Formula  System  Theory  Remark  ω_harm [cm⁻¹]
hydroxylated α-cristobalite SiO2(101) (single silanols, 4.9 OH/nm²)  gain peak (mostly the twist of CH2 bonded to two C; the higher in wavenumber of 2 such) in the infrared difference spectrum (after less before, reacting groups only, field normal to the surface, 20 cm-1 line width) of the step O-H* + Ir(EtCp)(cod) → O-Ir(cod)* + EtCpH (cod = 1,5-cyclooctadiene), in-plane cell area of 1.6 nm²  r2SCAN+rVV10  such values missed their lab check in r2SCAN+rVV10; the product may have lower forms  1258